DFT results

formula & space group & case & method & theoretical energy band gap [eV] \\
\hline
Hg2Cd2MgTe5 & Imm2, No. 44 & (100) slab, slab thickness = 9.2 Å & LDA & 1.02 \\